Task: estimate the DFT-r2SCAN result for Cs2ZrBr3Cl3 (P1) (remark: doubtful).
Answer: electron effective mass 2.26 mₑ

Task: estimate the DFT-PBEsol result for Cs4Au2PBi (Amm2).
Answer: electron effective mass 0.47 mₑ

Q: What does DFT-r2SCAN give for Sr2CdBiSb (Cmc21)?
A: The volume per atom is 34.8 Å^3/atom.

Q: What does DFT-PBEsol give for MgSnO3 (P21/m) (uniaxially strained by -2.4% along [010])?
A: The volume per atom is 13.0 Å^3/atom.